Calculated properties

At the SevenNet-0 (machine-learned potential) level, AgNaSn2Br6 (R3, #146) (on the lattice of AgNaSn2Cl6) shows a lowest optical phonon at the zone centre (negative if imaginary) of 21.97 cm⁻¹.
At the Stillinger-Weber (force field) level, ordered Hg0.2Cd0.8S0.2Te0.8 (R3m, #160) (+1.6% biaxial strain in the (0001) plane, other dimensions held) shows a lowest optical phonon at the zone centre (negative if imaginary) of 28.86 cm⁻¹.
According to HSEsol, Ti2NiPdGa2 (P-6m2) (at 12 GPa) has a lowest optical phonon at the zone centre (negative if imaginary) of 33.22 cm⁻¹.
At the r²SCAN level, K4OBrI (I4mm, #107) shows a lowest optical phonon at the zone centre (negative if imaginary) of 47.10 cm⁻¹.